DFT results

The (010) facet of monoclinic Ga2Au4Y3 (C2/m, No. 12) (6.8 Å thin film) was studied in HSE06 (remark: doubtful: it includes the strain energy of another functional's geometry), where its surface energy equals 1.39 J/m².
Within HSE06, a two-dimensional crystal of NbGeTe4 is found to have a density of states within about 0.4 eV of the Fermi level of 0.308 states/eV per atom.
Within r2SCAN, hexagonal GaZnZr4C2 (P-6m2, No. 187) is found to have a lattice constant a of 3.323 Å and a lattice constant c of 14.26 Å.
Within HSE06, a Hf-on-Mg substitution in wurtzite MgTe (P6_3mc, No. 186) (substituted fraction x = 1/18) is found to have a substitution energy of 2.92 eV.
Within WC, Ge substituting for Al (6-fold site) in sillimanite (Al2SiO5) (Pnma) (1 in 8) (remark: doubtful) is found to have a net spin moment of the cell of 0.499 μB and a largest spin moment on one atom of 0.143 μB.
Within rVV10, rhombohedral TaTe2 (R3m, No. 160) is found to have a density of states within about 0.2 eV of the Fermi level of 0.953 states/eV per atom and a mean Fermi velocity of 2.526 10⁵ m/s.
Within r2SCAN, the (001) facet of orthorhombic NiBaGe (Cmce, No. 64) (11.6 Å thin film) is found to have a surface energy of 1.09 J/m².
Within vdW-DF, monoclinic ordered Cu2ZnSiS3Te0.5Se0.5 (Pm, No. 6) (remark: doubtful: it includes the strain energy of another functional's geometry) is found to have an energy of mixing from Cu2ZnSiS3Te and Cu2ZnSiS3Se in the Cc structure of 0.089 meV/atom.
The (10-10) facet of trigonal AlGa5N3As3 (P31m, No. 157) (16.0 Å thin film) was studied in PBEsol, where its work function equals 4.26 eV.
A N-on-Se substitution in 1T-VSe2 (substituted fraction x = 1/18) was studied in rVV10, where its density of states within about 0.4 eV of the Fermi level equals 0.665 states/eV per atom, its spin polarisation near the Fermi level equals 20.43 %, its net spin moment of the cell equals 5.473 μB and its largest spin moment on one atom equals 0.992 μB.
Within HSE06, the (110) facet of tetragonal HfRb4Te4 (I-42m, No. 121) (15.7 Å thin film) is found to have an ionization potential of 4.62 eV.
monoclinic ordered Al0.25In0.5Ga0.25P0.75Sb0.25 (Pm, No. 6) was studied in HSE06, where its formation energy equals -0.37 eV per atom.
The (010) facet of monoclinic ordered Mg0.25Zn0.75Se0.25Te0.75 (Cm, No. 8) (8.5 Å thin film) was studied in LDA, where its ionization potential equals 5.72 eV.
Within PBEsol, a (10-10) slab of GaY6As2 (with a thickness of about 14 Å, orientation given in the ordered crystal's own axes) is found to have a density of states within about 0.2 eV of the Fermi level of 1.298 states/eV per atom.
Within PBEsol, monoclinic ordered Ga0.5Al0.5Sb0.25P0.75 (Pm, No. 6) is found to have a density of 3.816 g/cm³, a mean distance to the nearest neighbour of 2.389 Å, a lattice constant a of 6.887 Å, a lattice constant b of 3.975 Å, a lattice constant c of 13.18 Å and a β of the conventional cell of 100.0 °.
Within r2SCAN, neutral Sc on the Mg site in tetragonal ScY3Mg2 (P4/mmm, No. 123) (54-atom supercell) is found to have a largest shift of a host atom of 0.176 Å.
tetragonal ZnTa (P4/nmm, No. 129) was studied in HSE03, where its calculated band gap equals 0.00 eV.
Ti3TaC2 (R-3m) was studied in SOGGA, where its density of states within about 0.4 eV of the Fermi level equals 0.670 states/eV per atom.
tetragonal ordered Hf0.5Ti0.5Ir2Zn (P4/mmm, No. 123) was studied in HSE12s (remark: doubtful), where its density of states within about 0.4 eV of the Fermi level equals 0.094 states/eV per atom.
Within PBEsol, the (110) surface of Ta4WMo5 (P4/mmm) (4.5 Å film) is found to have a density of states within about 0.2 eV of the Fermi level of 1.355 states/eV per atom.
rhombohedral Ni5PdCo (R3m, No. 160) was studied in PBEsol+DMFT, where its largest lasting moment of a d shell in the paramagnet equals 1.138 μB, its largest instantaneous moment of a d shell equals 1.730 μB and its mass enhancement of the quasiparticles equals 2.484.
triclinic Zr7As4 (P-1, No. 2) was studied in HSE06, where its density of states within about 0.4 eV of the Fermi level equals 0.495 states/eV per atom.
Within HSEsol, the (10-10) facet of trigonal Mo2TaN3 (P-31m, No. 162) (4.3 Å thin film) is found to have a calculated band gap of 0.00 eV.
Within PET-MAD-S 1.6 (machine-learned potential), a neutral vacant Sr site in hexagonal Ag6Sr2Ba (P6/mmm, No. 191) (27-atom supercell, referenced to the pure elements) is found to have a formation energy of 2.68 eV.
Within r2SCAN, triclinic MgKSbBr5Cl (P1, No. 1) is found to have a shear modulus (Hill average) of 6.25 GPa, a Young's modulus (Hill average) of 16.43 GPa, an energy of mixing from KMgSbCl6 and KMgSbBr6 in the P312 structure of -0.252 meV/atom, a Poisson's ratio (Hill average) of 0.315, a longitudinal speed of sound in a polycrystal of 2.620 km/s and a transverse speed of sound in a polycrystal of 1.361 km/s.
The (11-20) surface of ZrTa3Al2C2 (P3m1) (7.8 Å film) was studied in r2SCAN, where its mean distance to the nearest neighbour equals 2.282 Å, its distance between the film's outermost nuclei equals 6.671 Å and its shortest distance between two atoms equals 2.035 Å.
A Pb-on-Tl substitution (site 1 of 2) in rhombohedral BiTl2NaI6 (R3, No. 146) (25% Pb-doped) was studied in PBEsol, where its calculated widest gap near the Fermi level equals 1.440 eV and its calculated gap between filled and empty levels equals 0.073 eV.
Within r2SCAN+D4, Ga7P3AsSb3 (P1) is found to have a calculated gap between filled and empty levels of 0.000 eV.
Within HSE06, Al4SbP3 (P-43m) is found to have a transverse speed of sound in a polycrystal of 3.901 km/s and an elastic Debye temperature of 457.6 K.
monoclinic YHSe2 (P2_1/m, No. 11) was studied in rVV10 (remark: without LO-TO splitting), where its highest zone-center phonon frequency equals 2239 cm⁻¹.
Within r2SCAN, a Ga-on-Al substitution (site 1 of 2) in orthorhombic Al2In4P5As (Pmm2, No. 25) (substituted fraction x = 1/4) is found to have a calculated gap between filled and empty levels of 1.287 eV.
The neutral O interstitial in hexagonal CuNaS (P6_3/mmc, No. 194) (24-atom supercell, referenced to the pure elements) was studied in AM05 (remark: doubtful: it includes the strain energy of another functional's geometry), where its formation energy equals -0.37 eV.